First-principles data

Formula; Space group; Method; Result
Fe3NiAs8; P2/m; DFT-r2SCAN; "ρλ product along the least favorable axis 160 ×10⁻¹⁶ Ω m²; degree of spin polarization of the current 25 %"
monoclinic GaCu₂Pd₈; C2/m, No. 12; DFT-r2SCAN; ρλ product along the least favorable axis 16.9 ×10⁻¹⁶ Ω m²
Y3Ag4; I4/mmm; DFT-r2SCAN; ρλ product along the least favorable axis 51.1 ×10⁻¹⁶ Ω m²
Sr2SbO2Se2; C2/m; DFT-r2SCAN; ρλ product along the least favorable axis 566 ×10⁻¹⁶ Ω m²
Sc3Co2Si2; Pbcm; DFT-r2SCAN; "ρλ product along the least favorable axis 44.5 ×10⁻¹⁶ Ω m²; degree of spin polarization of the current -2 %"
triclinic NiCo₃Cr; P-1, No. 2; DFT-r2SCAN; "ρλ product along the least favorable axis 14.4 ×10⁻¹⁶ Ω m²; degree of spin polarization of the current 16 %"
monoclinic Al₂Zn₃Mg₂; C2/m, No. 12; DFT-r2SCAN; ρλ product along the least favorable axis 10.5 ×10⁻¹⁶ Ω m²
tetragonal Rh₂ZrSi₂; I4/mmm, No. 139; DFT-r2SCAN; ρλ product along the least favorable axis 17.0 ×10⁻¹⁶ Ω m²
orthorhombic Ta₅Ti; Cmmm, No. 65; DFT-r2SCAN; ρλ product along the least favorable axis 9.04 ×10⁻¹⁶ Ω m²
monoclinic Sn₂In₂Ag₇; C2/m, No. 12; DFT-r2SCAN; ρλ product along the least favorable axis 16.1 ×10⁻¹⁶ Ω m²
orthorhombic platinum(IV) selenide; Cmcm, No. 63; DFT-r2SCAN; ρλ product along the least favorable axis 168 ×10⁻¹⁶ Ω m²
La5InGa2; I4/mcm; DFT-r2SCAN; "ρλ product along the least favorable axis 57.1 ×10⁻¹⁶ Ω m²; degree of spin polarization of the current 10 %"
hexagonal AlCu₅; P-62m, No. 189; DFT-r2SCAN; ρλ product along the least favorable axis 8.93 ×10⁻¹⁶ Ω m²
TiTa6C3S6; C2/m; DFT-r2SCAN; "ρλ product along the least favorable axis 85.0 ×10⁻¹⁶ Ω m²; degree of spin polarization of the current -51 %"
tetragonal Ga₃CuCa₂Ge₄; P-4m2, No. 115; DFT-r2SCAN; ρλ product along the least favorable axis 101 ×10⁻¹⁶ Ω m²
orthorhombic Rh₂Ti; Cmmm, No. 65; DFT-r2SCAN; ρλ product along the least favorable axis 17.4 ×10⁻¹⁶ Ω m²